DFT results

Q: What does RPBE ΔSCF on r²SCAN+rVV10 geometries give for a surface Mo atom (bonded to 10 Mo, and to Mo of the adsorbate; 0.1 Å below the adsorbate-free surface's top heavy atom; one of 2 alike) beside the adsorbed product of the step MoCl3* → MoCl2* + Cl* (earlier: MoCl5 dissociates at its bond to Cl, then the fragment gives Cl to the face) on pristine molybdenum (110) substrate (coverage 0.89 × 10¹⁴ cm⁻²) (remark: its lab check passed, but had no case like this; the product may have lower forms)?
A: The Mo 3d5/2 core-level binding energy relative to E$_F$ (calibrated against one experimental peak) is 227.45 eV and the XPS chemical shift of Mo 3d5/2 from the substrate component is -0.44 eV.